DFT results

According to DFT-r2SCAN, Cs4Ti3SiB4O16 [I-42m] has a K_0 of 137 GPa. At the r2SCAN with the gap of HSE06, with independent particles level, Li2Ga2Nb2O9 [P-3c1] shows a 365 nm k value of the film of 0.00 and a thin-film refractive index (n) at λ = 365 nm of 2.29. At the DFT-r2SCAN level, HgZnSiO4 [I-4] shows a shear modulus of 24 GPa and a tensile modulus of 66 GPa. According to DFT-r2SCAN, Ag3CuI4 [P-43m] has a r2SCAN-calculated ε_inf of 5.03. At the r2SCAN+U level, CrWO5 [P4/n] shows a shear modulus of 41 GPa and a tensile modulus of 95 GPa. At the r2SCAN+U level, GdV2O4 [Fddd] shows a density ρ of 6.66 g/cm^3 and an energy relative to competing phases of 54 meV atom⁻¹. According to DFT-r2SCAN, Li8CrMn2Si6F6 [I4/mmm] has a density ρ of 3.57 g/cm^3 and an atomization energy per atom of 4.16 eV/atom. According to DFT-r2SCAN, BaPb3Fe2Nb2O12 [P42nm] has a K_0 of 89 GPa. At the DFT-HSE06 level, CsGa5Te8 [I-4m2] shows a computed E_g of 1.4 eV. At the Meep, on r2SCAN level, SnTaS2 [P63/mmc] shows a WGP ER (λ = 248 nm) of 51.6 dB and an optical transmission through the wire-grid polarizer (WGP) at 248 nm of 42 %. At the DFT-PBEsol level, MgIr2Sn2 [Pmmn] shows a ρ_ph(300 K) along the most conductive axis of 18.40 micro-ohm cm, an electrical resistivity anisotropy ratio (max/min) of 2.59, a resistivity due to phonon scattering at 77 K, calculated with Ziman's formula of 4.70 micro-ohm cm, a phonon-limited TCR at 300 K of 0.350 % per K, a Drude relaxation time at 300 K of 11.6 fs and a DFT-PBEsol intraband plasma frequency of 4.17 eV. At the r2SCAN+U level, a MgFe2PdO6(01-12) slab [R3] (remark: may be polar) shows a surface energy per unit area of 1.4 J m⁻². At the r2SCAN+rVV10 level, K2(NO3)(N3) [Amm2] shows a volume per atom of 16 Å³/atom. According to r2SCAN+rVV10, CsSnCl3 [R3c] has a computed E_g of 3.0 eV. In experiments on CsSnCl3 (phase not stated), the band gap is 2.8 eV. According to r2SCAN+rVV10, CsW2(NO2)F14 [P-1] has a shear modulus of 8 GPa and a tensile modulus of 20 GPa. At the Boltzmann equation in r2SCAN+rVV10 level, pyrite-type CdSe2 [Pa-3] shows a r2SCAN BTE coherent share of κ_lat at 300 K of 13.00 %, a ratio of maximum to minimum directional lattice thermal conductivity at 300 K from the Boltzmann transport equation with the r2SCAN functional of 1.00, a minimum principal component of κ_ph(300 K) from the BTE at the r²SCAN level of 1.71 W/mK, a r2SCAN Boltzmann-equation mean phonon linewidth relative to frequency at 300 K of 4.30 % and an isotropic average of the lattice thermal conductivity tensor at 300 K (Boltzmann transport, r2SCAN meta-GGA) of 1.71 W/mK. At the HSE06 with spin-orbit coupling level, Te3Se3 [R-3] shows a difference between the direct and fundamental band gaps (HSE06+SOC) of 0.06 eV and a HSE06 band gap reduction due to spin-orbit coupling of 0.06 eV. At the r2SCAN+rVV10 level, NaLiTiOF4 [Pnma] shows a density ρ of 2.73 g/cm^3 and an atomization energy per atom of 5.09 eV/atom. At the DFT-r2SCAN level, BaZn3O4 [Cmcm] shows a heat of formation of -1.9 eV/atom. According to r2SCAN+rVV10, CdIn2SnP4 [P-42m] has a volume per atom of 25 Å³/atom. According to DD-RSH-CAM, AlBO3 [Cmcm] has a computed DD-RSH-CAM minimum direct gap minus fundamental gap of 0.44 eV. According to DFT-r2SCAN, LaPtSb [F-43m] has a magnetic moment of 0.0 μB/atom. According to r2SCAN+U, CuBe2O2F [R-3m] has a shear modulus of 92 GPa and a tensile modulus of 233 GPa. At the phonons alone in r2SCAN, at 300 K level, Sr2As [R-3m] (spin-orbit: if heavy) shows a phonon-limited electrical resistivity at 300 K (r2SCAN, including any spin-orbit correction) of 61.92 micro-ohm cm and an electron MFP at 300 K (r²SCAN, incl. SOC correction if any) of 8.0 nm. According to r2SCAN, on the structure from HSEsol, of the electrons alone, at long wavelengths, Ga4SnS4 [Pa-3] has a refractive index n (r2SCAN) of 2.744 and an optical birefringence from the r2SCAN functional of 0.000. At the DFT-r2SCAN level, MgInGa2 [P4/mmm] shows a K_0 of 53 GPa. At the DFT-r2SCAN level, the (111) surface of MnTiN2 [I-42d] (remark: may be polar) shows a surface energy per unit area of 2.1 J m⁻². According to phonons alone in r2SCAN, at 300 K, Cu7Ni2Te12 [P-31m] has an electron mean free path λ at 300 K (r2SCAN) of 2.0 nm. According to Boltzmann equation in PET-MAD, on a structure that the potential relaxed and DFT didn't, CuInGe2N4 [I-4] (temperature: 300, grain: 20) has an average fractional linewidth Γ/ω at T = 300 K from the phonon BTE with an ML potential of 1.42 %, a κ_C/(κ_P + κ_C) at 300 K (phonon BTE, ML potential) of 1.05 %, a τ_4ph⁻¹/τ_tot⁻¹ for heat-carrying phonons at T = 300 K (machine-learned potential, Boltzmann equation) of 19.6 % and a κ-weighted median phonon MFP (MLIP, BTE, 300 K) of 155.9 nm. At the DFT-r2SCAN level, half-Heusler NaMgP shows a density ρ of 2.05 g/cm^3, an energy relative to competing phases of 98 meV atom⁻¹ and an atomization energy per atom of 2.73 eV/atom. According to DFT-r2SCAN, a La13Bi11O24Se12(011) slab [Amm2] has a surface energy per unit area of 0.8 J m⁻². According to DFT-HSE06, Zn4SiAs4 [P-43m] has a heat of formation of -0.1 eV/atom.